MACE-MPA-0 (machine-learned potential) predicts that MgCdTaPd9 (I4/mmm) has a K_0 of 143 GPa.